First-principles data

Within r2SCAN+rVV10, NaTlTa2O7 (Imma) is found to have a shear modulus G of 94 GPa and a Young's modulus of elasticity of 234 GPa.

monoclinic BiAs₃O₆ (Pc) was studied in r2SCAN meta-GGA, where its shear modulus G equals 15 GPa and its Young's modulus of elasticity equals 36 GPa.

Within r2SCAN+rVV10, LiMgCd2InS5 (Pm) is found to have a shear modulus G of 14 GPa and a Young's modulus of elasticity of 38 GPa.

CaMn3GaAl7Te16 (P1) was studied in r2SCAN meta-GGA, where its shear modulus G equals 14 GPa and its Young's modulus of elasticity equals 36 GPa.

PdAuAl (P-62m) was studied in r2SCAN+rVV10, where its shear modulus G equals 44.3 GPa and its Young's modulus of elasticity equals 122 GPa.

Within r2SCAN+rVV10, CdSiAsP (I212121) is found to have a shear modulus G of 38 GPa and a Young's modulus of elasticity of 98 GPa.

Within r2SCAN meta-GGA, orthorhombic KVO₃·H₂O (Pna2₁) is found to have a shear modulus G of 16 GPa and a Young's modulus of elasticity of 40 GPa.

Hf5Ti2N8 (C2/m) was studied in r2SCAN meta-GGA, where its shear modulus G equals 179 GPa and its Young's modulus of elasticity equals 437 GPa.